Computed values

Within hybrid DFT (HSE06), a Si vacancy close to the SiO$_2$/4H-SiC interface, SiO$_2$ covering both polar faces of the 4H-SiC (SiO$_2$ on Si-face 4H-SiC(0001), interface 1, 3.2 Å deep in the 4H-SiC, site with 4 C neighbours) (remark: one site in one model; the defect moves or rebonds away from this site; this method missed its lab check) is found to have a vertical +2 → +1 trap level referenced to the VBM of 4H-SiC of 1.56 eV, a structural relaxation energy after vertical charging, q = +2 to q = +1 of 0.41 eV, a vertical +1 → +2 trap level referenced to the VBM of 4H-SiC of 0.73 eV, a structural relaxation energy after vertical charging, q = +1 to q = +2 of 0.42 eV and a mass-weighted displacement ΔQ between charge states +2 and +1 of 0.8 amu^½ Å.